{"compound": "Ti(OiPr)4 adsorbed on hydroxylated anatase TiO2(001), with 4.7 terminal OH per nm²", "system": "coverage 0.39 per nm², intact", "method": "rev-vdW-DF2//r2SCAN+rVV10", "remark": "not checked against measurements; the real surface's reconstruction is left out", "Ead (negative values indicate attraction to the surface) [eV]": -1.33}
{"compound": "MgCp2 adsorbed on bare NiSi(010), in the setting Pnma, whose b is the shortest axis", "system": "0.89 intact molecules per nm²", "method": "rev-vdW-DF2", "remark": "not checked against measurements; may include a relaxation of the slab itself; partly dissociated, with a bond stretched by over 18%; the thin slab distorts; the surface is metastable, as it has a lower form; at best metastable, as a reacted form is lower in r2SCAN+rVV10", "Ead (negative values indicate attraction to the surface) [eV]": -1.53}
{"compound": "RhCl(CO)2 on Rh(111) with 6.0 preadsorbed CH3 per nm²", "system": "supercell area of 1.01 nm²", "method": "optB88-vdW//rev-vdW-DF2", "remark": "the same calculation in rev-vdW-DF2 missed its lab check on clean surfaces; the search may have missed a lower arrangement of the layer", "adsorption energy, with more negative values meaning stronger binding [eV]": -3.13, "change in adsorption energy relative to the clean surface (positive = weaker binding) [eV]": 0.40}
{"compound": "O3/α-cristobalite SiO2(101) with 4.9 Si–CH3 nm⁻²", "system": "0.61 intact molecules per nm²", "method": "HSE06-D3//r2SCAN+rVV10", "remark": "not checked against measurements; at best metastable, as a reacted form is lower in r2SCAN+rVV10", "Ead (negative values indicate attraction to the surface) [eV]": -0.11}
{"compound": "MoOI3 on O-precovered Mo(110) (8.0 O/nm²)", "system": "supercell area of 1.12 nm²", "method": "RPBE//rev-vdW-DF2", "remark": "the same calculation in rev-vdW-DF2 missed its lab check on clean surfaces; the layer rearranges into a higher form than its reference, and a lower one may exist", "adsorption energy, with more negative values meaning stronger binding [eV]": -1.94}
{"compound": "NH3 on β-Si3N4(0001) with surface coverages of 6.0 OH/nm² and 6.0 NH/nm²", "system": "0.67 intact molecules per nm²", "method": "ωB97M-V//r2SCAN+rVV10", "remark": "not checked against measurements; the surface is metastable, as it has a lower form", "Ead (negative values indicate attraction to the surface) [eV]": -0.59}
{"compound": "adsorbed Cl2 on Si(111):H with every surface Si site bearing one H", "system": "0.87 intact molecules per nm²", "method": "RPBE-D3//r2SCAN+rVV10", "remark": "not checked against measurements; at best metastable, as a reacted form is lower in r2SCAN+rVV10", "Ead (negative values indicate attraction to the surface) [eV]": -0.20}
{"compound": "AlEt3 adsorbed on amorphous InGaZnO4 with 6.9 OH per nm²", "system": "0.86 intact molecules per nm²", "method": "ωB97M-V//r2SCAN+rVV10", "remark": "not checked against measurements; one small patch, and a learned potential made the glass; counts from the monomer, though the vapour can be largely dimers; the surface is metastable, as it has a lower form; at best metastable, as a reacted form is lower in r2SCAN+rVV10", "Ead (negative values indicate attraction to the surface) [eV]": -2.05}
{"compound": "CH3 on clean α-Al2O3(0001)", "system": "0.73 intact molecules per nm²", "method": "r2SCAN+rVV10", "remark": "not checked against measurements", "Ead (negative values indicate attraction to the surface) [eV]": -0.67}
{"compound": "Al(NMe2)3 adsorbed on Ru(0001), with a full layer of H in fcc hollows", "system": "coverage 0.99 per nm², intact", "method": "rev-vdW-DF2", "remark": "not checked against measurements; counts from the monomer, though the vapour can be largely dimers; a bond of the surface opens", "Ead (negative values indicate attraction to the surface) [eV]": -0.95}
{"compound": "MoO2Cl2 adsorbate on a bare m-HfO2(001) slab", "system": "0.95 intact molecules per nm²", "method": "HSE06-D3//r2SCAN+rVV10", "remark": "not checked against measurements; partly dissociated, with a bond stretched by over 18%; the surface is metastable, as it has a lower form; at best metastable, as a reacted form is lower in r2SCAN+rVV10; a bond of the surface opens", "Ead (negative values indicate attraction to the surface) [eV]": -4.04}
{"compound": "atomic F adsorbed on a free monolayer of WSe2", "system": "coverage 0.66 per nm²", "method": "rev-vdW-DF2//r2SCAN+rVV10", "remark": "not checked against measurements", "Ead (negative values indicate attraction to the surface) [eV]": -1.89, "adsorption energy referenced to half a gas-phase F2 molecule [eV]": -0.71}
{"compound": "OH adsorbate on the (010) face of fluorinated β-Ga2O3, 2.9 terminal F/nm² and 8.7 bridging F/nm²", "system": "0.73 intact molecules per nm²", "method": "HSE06-D3//r2SCAN+rVV10", "remark": "not checked against measurements; the surface is metastable, as it has a lower form", "Ead (negative values indicate attraction to the surface) [eV]": -1.27}
{"compound": "H2O adsorbed on graphite(0001)", "system": "coverage 0.77 per nm², intact", "method": "r2SCAN+rVV10", "Ead (negative values indicate attraction to the surface) [eV]": -0.14}
{"compound": "adsorbed CH4 on the Ru/Si-terminated (110) surface of CsCl-type RuSi", "method": "r2SCAN+rVV10//rev-vdW-DF2", "remark": "the same calculation in rev-vdW-DF2 missed its lab check", "adsorption energy, with more negative values meaning stronger binding [eV]": -0.15}
{"compound": "atomic H adsorbed on Si0.5Ge0.5(100), with OH on each dimer's Si and H on its Ge, on alternate sides of the row", "system": "coverage 0.82 per nm²", "method": "r2SCAN+rVV10 in VASP", "remark": "not checked against measurements; one random arrangement of the alloy; a bond of the surface opens", "Ead (negative values indicate attraction to the surface) [eV]": -1.53, "adsorption energy referenced to half a gas-phase H2 molecule [eV]": 0.80}
{"compound": "Ir(acac)3 adsorbed on Ir(111) precovered with 15.5 Si per nm²", "system": "1.61 nm² cell, acac: acetylacetonate", "method": "rev-vdW-DF2", "remark": "this method missed its lab check on clean surfaces", "adsorption energy, with more negative values meaning stronger binding [eV]": -0.70}
{"compound": "PhSH adsorbed on bare Cu2O(111)", "system": "0.81 intact molecules per nm²", "method": "ωB97M-V//r2SCAN+rVV10", "remark": "not checked against measurements", "Ead (negative values indicate attraction to the surface) [eV]": -1.90}
{"compound": "CH3C(CH3)NH on the (110) surface of tungsten", "method": "rev-vdW-DF2", "remark": "this method missed its lab check", "adsorption energy, with more negative values meaning stronger binding [eV]": -2.28, "formation energy referenced to gas-phase CH4, NH3 and H2 [eV]": 0.84}
{"compound": "AlH(CH3)2 adsorbed on the Al-terminated RuAl(100) surface", "method": "optB88-vdW//rev-vdW-DF2", "remark": "the same calculation in rev-vdW-DF2 missed its lab check", "adsorption energy, with more negative values meaning stronger binding [eV]": -1.97, "ΔEf (vs. Al(s), CH4(g), H2(g)) [eV]": -0.36}
{"compound": "Al(C2H5)2Br adsorbate on the Al/Sc-terminated Al3Sc(111) facet", "method": "rev-vdW-DF2", "remark": "this method missed its lab check; some starts fell apart, so it may be short-lived", "adsorption energy, with more negative values meaning stronger binding [eV]": -1.73, "formation energy referenced to solid Al and gas-phase HBr, CH4 and H2 [eV]": 0.00}
{"compound": "adsorbed CH4 on fluorinated bixbyite-phase Y2O3(111) with a bridging F density of 3.1 nm⁻²", "system": "0.52 intact molecules per nm²", "method": "HSE06-D3//r2SCAN+rVV10", "remark": "not checked against measurements", "Ead (negative values indicate attraction to the surface) [eV]": -0.34}
{"compound": "MoCl5 adsorbed on Si-terminated hexagonal MoSi2(10-11)", "method": "rev-vdW-DF2", "remark": "this method missed its lab check; the surface itself rearranges", "adsorption energy, with more negative values meaning stronger binding [eV]": -3.06, "ΔEf (vs. Mo(s), HCl(g), H2(g)) [eV]": -3.73}
{"compound": "CF2 adsorbed on hydroxylated monoclinic ZrO2(-111), with 4.5 bridging OH per nm²", "system": "coverage 0.75 per nm², intact", "method": "HSE06-D3//r2SCAN+rVV10", "remark": "not checked against measurements; at best metastable, as a reacted form is lower in r2SCAN+rVV10", "Ead (negative values indicate attraction to the surface) [eV]": -1.75}